With PET-OMat-S (machine-learned potential), we obtain for InMg6Ba2 (No. 12) a lowest optical-branch frequency at the BZ center (negative for an imaginary mode) of 47.75 cm-1.
With optPBE-vdW, we obtain for SiSb2Te4 (No. 166) a volume of 32.0 Å³/atom.
Calculations on the (110) facet of Cr2FeSe4 (No. 12) (10.2 Å film) with DFT-PBEsol yield a surface energy per unit area of 0.82 J m-2.
Calculations on Al3CuY3Si2 (No. 189) with HISS yield a calculated bandgap energy of 0.00 eV.
Calculations on substitutional Pb on the Ta site (PbTa) in 1T-TaS2 (25% Pb) with HISS yield an average DOS within approximately ±0.4 eV of the Fermi level of 0.247 states/eV per atom.
Calculations on a (10-10) film of Ti3In3Al2 (about 13 Å thick (on the ordered crystal's own axes), with Ga for the outermost Al) with DFT (r2SCAN) yield a calculated bandgap energy of 0.00 eV.
Calculations on InNiY (No. 157) with mBEEF yield an average DOS within approximately ±0.4 eV of the Fermi level of 0.681 states/eV per atom.
Calculations on Ni3PdCo (No. 160) with DFT (LDA) yield an average DOS within approximately ±0.2 eV of the Fermi level of 1.386 states/eV per atom, a spin polarization ratio near the Fermi energy of -72.50 % and a largest local spin magnetic moment μ_spin of 1.669 μ_B.
Calculations on Lu2ZrTiO7 (Imma) with MACE-MPA-0 (machine-learned potential) yield an E_f of -3.54 eV atom⁻¹.
With hybrid DFT (HSE06), we obtain for substitutional In on the Cu site (InCu) in tetragonal CuSrO2 (1 in 8) (remark: doubtful: the cells may be in different spin or electronic states, so their differences needn't come from the stated change) an average DOS within approximately ±0.4 eV of the Fermi level of 0.131 states/eV per atom.
With rev-vdW-DF2, we obtain for substitutional P on the Ge site (PGe) (next to 4 Si) in Sn2Si5C4Ge3 (No. 8) (11.1% P) an average DOS within approximately ±0.4 eV of the Fermi level of 0.197 states/eV per atom.
Calculations on substitutional Sn on the Te site (SnTe) in 1T-PtTe2 (8.33% Sn) with hybrid DFT (HSE06) yield an average DOS within approximately ±0.4 eV of the Fermi level of 0.232 states/eV per atom.
Calculations on the (11-20) surface of La2Rh (R-3m) (4.2 Å film) with optPBE-vdW yield a work function of 3.04 eV.
With DFT (LDA), we obtain for the (110) surface of TiV5Mn4 (P4/mmm) (8.1 Å film) a work function of 4.43 eV.
Calculations on BiAu4Ba (No. 216) with DFT-PBEsol (remark: doubtful) yield an average DOS within approximately ±0.4 eV of the Fermi level of 0.328 states/eV per atom.
With DFT (r2SCAN), we obtain for Ni6Fe (No. 139) an average DOS within approximately ±0.2 eV of the Fermi level of 1.027 states/eV per atom, a spin polarization ratio near the Fermi energy of -74.06 % and a largest local spin magnetic moment μ_spin of 2.968 μ_B.
Calculations on TaCo4Cu (F-43m) with hybrid DFT (HSE06) (remark: doubtful: the run may have ended in a false, metastable or unconverged electronic or spin state) yield an average DOS within approximately ±0.4 eV of the Fermi level of 0.496 states/eV per atom, a spin polarization ratio near the Fermi energy of -34.04 % and a largest local spin magnetic moment μ_spin of 1.936 μ_B.
With HISS, we obtain for the (11-20) surface of CdZn4S2Se3 (R3m) (4.0 Å film) a calculated Eg (direct) of 3.795 eV.
With PET-OMat-S (machine-learned potential), we obtain for substitutional Zn on the Sb site (ZnSb) in Rb3SbF6 (No. 146) (1 in 4) a substitution energy E_sub of 0.75 eV.
With r²SCAN+D3(BJ), we obtain for As (No. 14) a G_Hill of 18.27 GPa, a polycrystalline Young's modulus (Hill) of 46.06 GPa and a ν (Hill average) of 0.261. Measurements on As (R-3m) find a Young's modulus of 39 GPa.
With DFT (LDA), we obtain for Al4Pt2WTi (No. 25) an average DOS within approximately ±0.4 eV of the Fermi level of 0.570 states/eV per atom.
Calculations on Ir substituting for V in scheelite-type LuVO4 (I41/a) (1 in 4) with r²SCAN+D3(BJ)-ATM yield a total magnetic moment per cell of 2 μ_B and a largest local spin magnetic moment μ_spin of 0.881 μ_B.
With WC, we obtain for a neutral missing C atom (VC) (next to 6 Hf) in TiHf3C2N2 (No. 123) (32-atom cell) an average DOS within approximately ±0.4 eV of the Fermi level of 0.328 states/eV per atom.
Calculations on Zn2Ag4Ca (No. 139) with PET-OMat-S (machine-learned potential) yield a bulk modulus of 70 GPa.
With PET-OMat-S (machine-learned potential), we obtain for neutral antisite Al on the Ta sublattice (AlTa) (site 2 of 2) in AlMoTa2N2 (No. 11) (24-atom cell, from the pure elements) a formation enthalpy of 0.58 eV.
Calculations on Co6ScGe6 (No. 191) with DFT-PBEsol yield a volume of 12.7 Å³/atom.
With DFT-PBEsol, we obtain for the (010) facet of Cr2FeS4 (No. 12) (6.2 Å film) (remark: doubtful) a magnetic moment per atom of 0.21 Bohr magnetons per atom.
With DFT-PBEsol, we obtain for K2TlAgH4 (Imm2) a longitudinal acoustic velocity (polycrystalline average) of 3.051 km/s, a shear sound speed (polycrystalline) of 1.850 km/s and an elastic Debye temperature θD of 233.5 K.
Calculations on the (11-20) facet of SnPb2Mg2S5 (No. 160) (5.9 Å film) with DFT (r2SCAN) yield an electron affinity of 3.77 eV.
With vdW-DF2, we obtain for neutral antisite Zn on the Ga sublattice (ZnGa) in Ga2ZnRhSc4 (No. 166) (32-atom cell) an average DOS within approximately ±0.4 eV of the Fermi level of 0.615 states/eV per atom.
With SCAN+rVV10, we obtain for substitutional Ti on the Sb site (TiSb) in RhSbO4 (No. 14) (25% Ti) a calculated largest Eg near the Fermi energy of 0.698 eV and a calculated occupied-unoccupied gap of 0.000 eV.
With DFT (r2SCAN), we obtain for a neutral O vacancy (2-fold site) in NaFeGe2O6 (C2/c) (40-atom cell, from the pure elements) (remark: not the ground state) a formation enthalpy of 3.54 eV.